Computed values

With CCSD(T)//ωB97X-D3(BJ), we obtain for the gas-phase dissociative electron attachment e⁻ + GeMe(CF3) → Ge(CF3) + CH3⁻ (remark: not checked against measurements) a thermochemical threshold energy at 0 K of 2.78 eV.
With DFT (r2SCAN), we obtain for an O atom (bonded to 1 Ga and 2 Zn at 1.84 to 1.97 Å) in amorphous In-Ga-Zn oxide (In:Ga:Zn = 2:3:1) (defect-free, quenched sample 1) (remark: such values missed their lab check; a learned potential made the glass) a quadrupole coupling C_Q of ¹⁷O of 4.65 MHz and a field-gradient asymmetry η of 0.33.
Calculations on oxygen vacancy in low-density amorphous InGaZnO4 (5.24 g/cm³) (average of all samples) with HISS (remark: a learned potential made the glass; not checked against measurements) yield a long-range migration barrier from the deepest site (charge +2) of 1.88 eV.
Calculations on vacancy-assisted Co migration in TiTaN2 (I4_1/amd) (atomically ordered alloy, impurity substituting for nitrogen and paired with a vacant nitrogen site) with optB86b-vdW on r2SCAN geometries (remark: the same calculation in r2SCAN missed its lab check) yield an activation energy of diffusion at a fixed vacancy concentration of 2.05 eV.
Calculations on the second transition state in the aqueous cleavage of the Si-N bond of Si(OSiH3)3-NHSiH3 (a cluster model of silicon oxynitride) by water (3 further explicit waters, in pure water, associative path; at this point: H transfer) with ωB97M-V/SMD//B3LYP-D4 yield a Si-N Wiberg bond order (bond to the leaving group) of 0.78, an intrinsic atomic orbital charge on the central Si of 1.82 e and an intrinsic atomic orbital charge on the leaving N of -1.17 e.
Calculations on an isolated pair of neutral Li and Ag atoms (lowest electronic state found, classical scattering by the repulsive part of the potential, Li striking Ag at rest, by laboratory energy) with scalar-relativistic r2SCAN (remark: not checked against measurements) yield a nuclear stopping cross section (at 106 eV) of 24.4 eV Å², a nuclear stopping cross section (at 319 eV) of 38.1 eV Å², a nuclear stopping cross section (at 1064 eV) of 55.1 eV Å² and a nuclear stopping cross section (at 3193 eV) of 66.2 eV Å².
With r2SCAN-D4//PBE0-D3(BJ), we obtain for the gas-phase reaction Ga(OSiMe3)3 → Ga(OSiMe3)2 + OSiMe3 (remark: not checked against measurements) a bond dissociation enthalpy at 298 K of 423.8 kJ/mol.
Calculations on P replacing Co at the Σ11 (113)[1-10] STGB in fluorite-structure CoSi2 (Γ = 1/0.94 atoms/nm²) with RPBE (remark: not checked against measurements; the fracture surfaces are metastable) yield a Rice-Wang change in the work of separation per solute atom (negative if embrittling) (solute at its most stable site on either fracture surface) of -1.46 eV.